rev-vdW-DF2 predicts that the SiClCH2CHCH2 adsorbate on the Co/Si-terminated CoSi(100) facet has a Si–Cl bond length in the adsorbate of 2.25 Å.